{"compound": "Dy2FeSi2", "space_group": "C2/m", "method": "DFT (r2SCAN)", "remark": "4f moments left out", "net moment [μB/atom]": 0.00}
{"compound": "CoTeO3", "space_group": "Pnma", "method": "hybrid DFT (HSE06)", "net moment [μB/atom]": 0.00}
{"compound": "TbNiGe", "space_group": "Pnma", "method": "DFT (r2SCAN)", "remark": "4f moments left out", "net moment [μB/atom]": 0.00}
{"compound": "Ag2PdO2", "space_group": "Immm", "method": "DFT (r2SCAN)", "net moment [μB/atom]": 0.00}
{"compound": "TiFe14Ga", "space_group": "Cmmm", "method": "DFT (r2SCAN)", "net moment [μB/atom]": 2.13}
{"compound": "NiSc2IrO6", "space_group": "P21/c", "method": "r2SCAN+U", "net moment [μB/atom]": 0.10}
{"compound": "Mg2Pt3Sn2", "space_group": "P-4m2", "method": "DFT (r2SCAN)", "net moment [μB/atom]": 0.00}
{"compound": "Ba10Cu5O17", "space_group": "P-1", "method": "DFT (r2SCAN)", "net moment [μB/atom]": 0.00}
{"compound": "Zr8Bi", "space_group": "Cmcm", "method": "DFT (r2SCAN)", "net moment [μB/atom]": 0.00}
{"compound": "K2Sn2S5", "space_group": "C2/c", "method": "r2SCAN+rVV10", "net moment [μB/atom]": 0.00}
{"compound": "Nd3TcO7", "space_group": "Amm2", "method": "DFT (r2SCAN)", "remark": "4f moments left out", "net moment [μB/atom]": 0.00}
{"compound": "V4O9", "space_group": "Pnma", "method": "r2SCAN+U", "remark": "the magnetic order is undecided", "net moment [μB/atom]": 0.15}
{"compound": "CdI2-type TiTe2", "method": "r2SCAN+D4", "net moment [μB/atom]": 0.00}
{"compound": "La8GaSb5", "space_group": "I-4", "method": "r2SCAN+rVV10", "net moment [μB/atom]": 0.00}
{"compound": "Sr2TeF2", "space_group": "I4/mmm", "method": "r2SCAN+rVV10", "net moment [μB/atom]": 0.00}
{"compound": "Bi2Sb2S3", "space_group": "R-3m", "method": "optB86b-vdW", "net moment [μB/atom]": 0.00}
{"compound": "NdFe4B4", "space_group": "P4_2/n", "measured": "NdFe4B4 (phase not stated): saturation moment per atom 0.189 μB (4.2 K, magnetisation in 1.8 T)", "method": "DFT (r2SCAN)", "remark": "4f moments left out", "net moment [μB/atom]": 0.00}
{"compound": "rhombohedral NaN3", "method": "DFT (r2SCAN)", "net moment [μB/atom]": 0.00}
{"compound": "half-Heusler MgCuSb", "space_group": "F-43m", "method": "DFT (r2SCAN)", "net moment [μB/atom]": 0.00}
{"compound": "Pd16S7", "space_group": "I-43m", "method": "DFT (r2SCAN)", "net moment [μB/atom]": 0.00}
{"compound": "CuTi4Se8", "space_group": "P-3m1", "method": "DFT-PBEsol", "net moment [μB/atom]": 0.00}
{"compound": "Cs2VF5", "space_group": "Pnma", "method": "r2SCANh", "net moment [μB/atom]": 0.00}
{"compound": "Sr2ZnMoO6", "space_group": "P2_1/c", "method": "DFT (r2SCAN)", "net moment [μB/atom]": 0.00}
{"compound": "C14 Laves phase TaFe2", "method": "DFT (r2SCAN)", "net moment [μB/atom]": 1.44}
{"compound": "KMgBi", "space_group": "P4/nmm", "method": "DFT (r2SCAN)", "net moment [μB/atom]": 0.00}
{"compound": "ZnBeTe2", "space_group": "I-42d", "method": "DFT (r2SCAN)", "net moment [μB/atom]": 0.00}
{"compound": "YMgCu4", "space_group": "F-43m", "method": "MS2", "net moment [μB/atom]": 0.00}
{"compound": "Bi2In2Te5", "space_group": "Cm", "method": "HSEsol", "net moment [μB/atom]": 0.00}
{"compound": "NiCuAl", "space_group": "Cmcm", "method": "DFT (r2SCAN)", "net moment [μB/atom]": 0.00}
{"compound": "CrB-type NbB", "method": "DFT (r2SCAN)", "net moment [μB/atom]": 0.00}
{"compound": "TiNb2C3", "space_group": "P-3m1", "method": "DFT (r2SCAN)", "net moment [μB/atom]": 0.00}
{"compound": "Fe6Ge5", "space_group": "C2/m", "method": "DFT (r2SCAN)", "net moment [μB/atom]": 1.15}